Computed values

tetragonal ordered Ge$_{0.25}$Si$_{0.75}$ in P$\bar{4}$m2, #115, Ta interstitial, ordered alloy, chemical potentials referenced to the elemental phases
functional: r2SCAN with HSE06 band edges
remark: a lower state may be missing; not checked against measurements
formation energy with the Fermi level at midgap: 3.10 eV
thermodynamically stable charge state at E$_{F}$ = E$_{VBM}$ + E$_{g}$/2: 1 e

substitutional Zr at a top-layer Al site of the Al/Sc-terminated Al$_{3}$Sc(111) surface
functional: BEEF-vdW on rescaled rev-vdW-DF2 geometries
remark: the same calculation in rev-vdW-DF2 missed its lab check on pure metals
substitution energy of Zr for Al relative to bulk Zr and bulk Al: 0.80 eV
E$_{segr}$ from a like site at 4.9 Å depth to this site (negative if exothermic): -0.32 eV

Mo(110) with its terrace covered by 8.0 F per nm², etch step *MoOF2 + *F → MoOF3(g) (the Mo is an adatom, and takes F from the terrace), lateral cell area of 1.12 nm²
functional: r2SCAN+rVV10
remark: a structure isn't fully relaxed
ΔZPE‡ (relative to the start of the reaction path): -0.02 eV

the reaction H2* + F* → HF* + H* on Si-terminated IrSi(011) (axes b < a < c)
functional: optB88-vdW//rev-vdW-DF2
remark: not checked against measurements
Δ$_{r}$E for separately adsorbed species: 1.13 eV

N vacancy near the h-BN/monolayer WSe$_{2}$ interface, 1.9 Å into the h-BN from interface 1, total charge +1, reaction: the N vacancy + H2 → 2 H on its cations
functional: r2SCAN+rVV10 + transition-state theory with a kT/h prefactor
remark: one path at one site in one model; an end point may not be fully relaxed; may include a change elsewhere in the stack; not checked against measurements
decadic logarithm of the forward rate constant in 1/s, corrected for zero-point energy, at 125 °C: 10.4
decadic logarithm of the forward rate constant in 1/s, corrected for zero-point energy, at 400 °C: 11.6
log10 of the ZPE-corrected reverse rate constant in s⁻¹ at 125 °C: -11.3
log10 of the ZPE-corrected reverse rate constant in s⁻¹ at 400 °C: -1.2

monoclinic hafnium oxide, O vacancy neighboring Hf-site Al, charge +1, on the O site with 3 Hf at 2.04 to 2.14 Å, atom: Hf with 6 O at 2.02 to 2.20 Å, 2.3 Å from the defect
functional: r2SCAN ΔSCF
remark: such values missed their lab check, which had only other elements; the frozen core may make Hf's shifts 10 to 20% too large
Hf 4f core-level shift relative to the perfect crystal: 0.44 eV
Hf 4f BE shift due to initial-state effects, relative to the perfect lattice: 0.44 eV
screening contribution to the Hf 4f binding-energy shift with respect to the pristine crystal: 0.00 eV

pristine p(2×2)-reconstructed Si(100) with buckled dimers, Cl atom (bonded to Si; one of 2 alike) of intact adsorbed SiCl2, coverage 0.85 × 10¹⁴ cm⁻²
functional: HSE06 ΔSCF on r2SCAN+rVV10 geometries
remark: not checked against measurements; at best metastable, as a reacted form is lower
Cl 2p3/2 core-level shift with respect to Si-bound Cl in gaseous SiCl$_{2}$: -1.72 eV

gas-phase reaction of RhCl(CO)$_{2}$ with SiH$_{2}$Cl$_{2}$ giving the oxidative-addition product Rh(SiH$_{2}$Cl)Cl$_{2}$(CO)$_{2}$
functional: ωB97X-D3(BJ)
Hirshfeld atomic charge q(Rh) in the product: 0.27 e

Sn(NMe2)4 adsorbed on α-cristobalite SiO2(101) with 4.9 Si-CH3 per nm², coverage 0.61 per nm², reacted: split into SnC7H21N3 (with CH3 from the surface, unbound) and C2H6N (on Si), 1 Sn-N bond opened
functional: ωB97M-V//r2SCAN+rVV10
remark: not checked against measurements; other products may be lower
E$_{ads}$ for reactive adsorption from the gas phase (negative if exothermic): -1.46 eV

gas-phase dissociation TaCl2(NMe2) → TaCl2 + NMe2
functional: PBE0-D3(BJ)//ωB97X-D3(BJ)
remark: not checked against measurements; a ground state's spin is unsure
BDE(0 K): 3.88 eV

Al-terminated Al$_{3}$Ta(110) slab with P substituted at one Al site 5.3 Å below the surface
functional: BEEF-vdW on rescaled rev-vdW-DF2 geometries
remark: the same calculation in rev-vdW-DF2 missed its lab check on pure metals
substitution energy of P for Al (P referenced to gas-phase PH$_{3}$ minus 3/2 H$_{2}$, Al to solid Al): 0.65 eV

clean C54-TiSi$_{2}$(001), reaction Hf(NMe2)4 → C8H23HfN4* + H* (by C-H scission; Hf(NMe2)4 = tetrakis(dimethylamido)hafnium) at a full inhibitor layer of butanal (bound by butanal → C4H7O* + H*; 3.8 per nm²), less one molecule per cell,, lateral cell area: 1.57 nm²
functional: r2SCAN+rVV10
remark: the inhibitors move aside, over an unknown barrier; the slab has a lower form
Bader charge on the reacting Ti atom in the transition state: 1.24 e
Bader charge on the reacting Si atom in the transition state: -0.56 e
Bader charge on the reacting C atom in the transition state: 0.59 e
Bader charge on the reacting H atom in the transition state: -0.37 e

α-gallium nitride, N vacancy neighboring Ga-site Fe, charge 0, spin 2, about Cs symmetry, nucleus: Ga with 3 N at 1.94 to 1.96 Å, 3.05 Å from the atom with the most spin, mean of 2 alike
functional: PBEsol on HSE06 geometries
C$_{Q}$(⁶⁹Ga): 32.2 MHz
Voronoi spin population of the atom: -0.011 electrons

alpha-silicon nitride, Pt interstitial
functional: r2SCAN with HSE06 band edges
remark: a lower state may be missing; such peaks were too low in GaN
vertical emission energy for radiative electron capture by the +1 state: 2.88 eV

decomposition of adsorbed CHNH$_{2}$ to adsorbed NH$_{2}$ and adsorbed CH on the Rh(111) surface
functional: harmonic transition-state theory on rev-vdW-DF2
remark: this method missed its lab check on barriers
log10(k$_{f}$/s⁻¹) at 200 °C: 3.4
log10(k$_{f}$/s⁻¹) at 300 °C: 5.3
log10(k$_{f}$/s⁻¹) at 400 °C: 6.6
log10 of the reverse rate constant in s⁻¹ at 300 °C, per site at unit coverages: 0.8

HF-induced splitting of Ga(OH)$_{2}$(H$_{2}$O)-OGa(OH)$_{2}$(H$_{2}$O) (Ga$_{2}$O$_{3}$ model cluster) at its Ga–O bond under aqueous conditions, 3 added explicit waters, c(etchant) = 1 mol/L, via initial addition of the new group to the metal
functional: ωB97M-V/SMD//B3LYP-D4
remark: this method missed its lab check; the metal has fewer neighbors than in many solids, so may react far more easily than its film; the metal may hold too few waters; ωB97M-V's barriers on metals are below measured ones; forms with a further bridge, which can be much lower, were left out
gas-phase electronic contribution to ΔG‡ at 25 °C: 60.4 kJ/mol
continuum solvation contribution to the Gibbs energy of activation at 25 °C: -30.1 kJ/mol
zero-point energy contribution to the Gibbs free energy of activation at 25 °C: -1.2 kJ/mol
thermal enthalpy component of the free energy barrier at 25 °C: -2.1 kJ/mol
ΔG‡ − ΔH‡ at 25 °C (entropic term, −TΔS‡): 3.9 kJ/mol